Computed values

When trigonal Cd₆Se₅S (space group P31m) is calculated with LDA (remark: doubtful: it includes the strain energy of another functional's geometry), the excess enthalpy over a mechanical mixture of P63mc CdSe and P63mc CdS is 1.706 meV/atom.